Computed values

orthorhombic cesium lead bromide (CsPbBr3) in No. 63, S incorporated on the Br sublattice (4-fold site), substitution level 1/18 | DFT (r2SCAN) (remark: doubtful) | substitution energy: 2.54 eV
rhombohedral molybdenum oxide (MoO2) in No. 160, P incorporated on the O sublattice (site 1 of 2), substitution level 1/24 | HSE06+D3(BJ) (remark: doubtful: it includes the strain energy of another functional's geometry) | substitution energy: 3.98 eV
cubic Pd3In intermetallic in No. 221, Sr incorporated on the In sublattice, substitution level 1/8 | hybrid DFT (HSE06) | substitution energy: 0.50 eV
Bi4Si3O12 in I-43d, B substituting for Si, 1 in 6 | BEEF-vdW | substitution energy: 3.77 eV
monoclinic tin platinum sulfide (Sn2PtS6) in No. 12, P incorporated on the S sublattice (next to 1 Pt and 2 Sn), substitution level 1/18 | rev-vdW-DF2 | substitution energy: 1.71 eV
monoclinic titanium iridium germanide (Ti2IrGe2) in No. 12, Sb incorporated on the Ge sublattice (4-fold site), substitution level 1/12 | PET-OMAD-S (machine-learned potential) | substitution energy: 1.20 eV
L12 Pd3Sn in Pm-3m, Zn substituting for Sn, 1 in 8 | MACE-MPA-0 (machine-learned potential) | substitution energy: 0.78 eV
monoclinic NbMo3S7Se in No. 6, Bi incorporated on the Mo sublattice (next to 6 S), substitution level 1/6 | PET-OMat-S (machine-learned potential) (remark: doubtful: it includes the strain energy of another functional's geometry) | substitution energy: 5.36 eV
tetragonal Nb2Pd9In intermetallic in No. 123, Pt incorporated on the Pd sublattice (site 4 of 4), substitution level 1/18 | DFT (PBEsol) | substitution energy: -0.22 eV
trigonal magnesium niobium oxide (Mg3Nb6O11) in No. 164, Ta incorporated on the Nb sublattice, substitution level 1/12 | SevenNet-l3i5+D3(BJ) (machine-learned potential) | substitution energy: -0.25 eV
orthorhombic ordered Ge0.6Si0.4 in No. 44, P incorporated on the Si sublattice (site 2 of 4), substitution level 1/20 | hybrid DFT (HSE06) | substitution energy: 0.79 eV
tetragonal vanadium nitride (VN) in No. 109, Mn incorporated on the vanadium sublattice, substitution level 1/18 | r²SCAN+rVV10 | substitution energy: 2.51 eV